According to PBEsol, a neutral W vacancy in Nb3W (space group R-3m) (32-atom cell, Nb-rich) has a formation energy E_f of 3.44 eV.
According to r²SCAN, the (11-20) face of Be2HgZnTe4 (space group P3m1) (4.2 Å thick film) has an ionization energy of 5.93 eV.